We ran r2SCAN+U+rVV10 on alpha-FeC2O4·2H2O and found that its √⟨u_a²⟩ of Fe at 298 K is 0.151 angstrom, its u_rms(Fe) along b at 298 K is 0.091 angstrom, its root-mean-square displacement of iron along the c axis at 298 K is 0.138 angstrom, its √⟨u_a²⟩ of H at 298 K is 0.189 angstrom, its u_rms(H) along b at 298 K is 0.186 angstrom and its root-mean-square displacement of hydrogen along the c axis at 298 K is 0.180 angstrom.